Computed values

## ordered Sn0.25Ge0.125Si0.625 in P-42m, No. 111, +3% uniaxial strain along [110]
r2SCAN results
a-axis lattice constant: 5.818 Å
c: 5.715 Å
crystal density: 3.869 g/cm^3
average nearest-neighbour interatomic distance: 2.454 Å
distance from tin to the closest atom in its first coordination shell: 2.567 Å
longest Sn–neighbour distance in the first coordination sphere: 2.586 Å